First-principles data

## trigonal NiMnSe₂ (space group P-3m1)
r2SCAN results
effective mass of electrons: 0.56 mₑ

## kuksite (Pb₃Zn₃(TeO₆)(PO₄)₂)
r2SCAN results
effective mass of electrons: 0.53 mₑ

## ZnSc2O4 (space group Fd-3m)
r2SCAN results
effective mass of electrons: 0.50 mₑ

## K4Mg3Cl10 (space group I4/mmm)
r²SCAN+rVV10 results
effective mass of electrons: 0.47 mₑ

## tetragonal CaGeSe₂ (space group P4/mmm)
r2SCAN results
effective mass of electrons: 0.16 mₑ

## Sr2SbH (space group P4/nmm)
r²SCAN+rVV10 results
effective mass of electrons: 0.54 mₑ

## orthorhombic Cs₂Li₃GaS₄ (space group Ibam)
r2SCAN results
effective mass of electrons: 0.49 mₑ

## rhombohedral CaGa₂Br₆ (space group R3)
r²SCAN+rVV10 results
effective mass of electrons: 1.10 mₑ

## monoclinic Bi₂MnScO₆ (space group C2/c)
r²SCAN+U results
effective mass of electrons: 7.30 mₑ

## K2PuBr6 (space group C2/m)
r²SCAN+rVV10 results
effective mass of electrons: 16.00 mₑ

## KLiZrSe3 (space group P21/m)
r²SCAN+rVV10 results
effective mass of electrons: 0.88 mₑ

## orthorhombic ordered Ba₀.₇₅Sr₀.₂₅SnO₃ (space group Pmmm)
r2SCAN results
effective mass of electrons: 0.21 mₑ

## triclinic TlMnF₆ (space group P-1)
r²SCAN+U results
effective mass of electrons: 2.10 mₑ

## CeCdPa2O8 (space group I-4m2)
r2SCAN results
effective mass of electrons: 19.00 mₑ

## monoclinic ordered Ba₀.₄Sr₀.₄Ca₀.₂TiO₃ (space group Pm)
r2SCAN results
effective mass of electrons: 0.75 mₑ

## Ti(CO3)2 (space group P21/c)
r2SCAN results
effective mass of electrons: 1.00 mₑ

## MgRhF5 (space group C2/c)
r2SCAN results
effective mass of electrons: 2.80 mₑ

## rhombohedral Sr₂PAt (space group R-3m)
r²SCAN+rVV10 results
effective mass of electrons: 0.45 mₑ

## cubic NaCeOsH₆ (space group F-43m)
r2SCAN results
effective mass of electrons: 33.00 mₑ

## trigonal K₃AgCo₂Cl₈ (space group P-3m1)
r²SCAN+U+rVV10 results
effective mass of electrons: 10.00 mₑ

## triclinic CoTcO₄Cl (space group P-1)
r²SCAN+U+rVV10 results
effective mass of electrons: 7.10 mₑ

## RbAtBr4 (space group C2/c)
r²SCAN+rVV10 results
effective mass of electrons: 2.10 mₑ

## tetragonal Sr₅As₃F (space group I4/mcm)
r²SCAN+rVV10 results
effective mass of electrons: 0.27 mₑ

## tetragonal AgCu₃O₄ (space group P4₂/m)
r2SCAN results
effective mass of electrons: 2.10 mₑ

## orthorhombic KZnNpSe₃ (space group Cmcm)
r²SCAN+rVV10 results
effective mass of electrons: 0.46 mₑ

## Rb2GeSe3 (space group C2/m)
r²SCAN+rVV10 results
effective mass of electrons: 1.00 mₑ

## C30H30O6S2 (space group C2)
r²SCAN+rVV10 results
effective mass of electrons: 12.00 mₑ

## trigonal TlScMo₂O₈ (space group P-3m1)
r2SCAN results
effective mass of electrons: 1.50 mₑ

## monoclinic CaZn₂Cl₆ (space group C2/m)
r²SCAN+rVV10 results
effective mass of electrons: 0.53 mₑ

## trigonal Tm₂CBrCl (space group P3m1)
r²SCAN+rVV10 results
effective mass of electrons: 0.48 mₑ

## orthorhombic RhAsSe (space group Pca2₁)
r2SCAN results
effective mass of electrons: 0.47 mₑ

## monoclinic Ba₂Cu₂P₂Te₂O₁₃ (space group C2/c)
r2SCAN results
effective mass of electrons: 2.90 mₑ